First-principles data

formula & symmetry & method & result \\
\hline
Ba6 S5 Te1 & C2/m & DFT-PBEsol & static k value 15.8 \\
Al4 As1 N1 P2 & P-4m2 & DFT (LDA) & Debye characteristic temperature from elastic data 531.7 K \\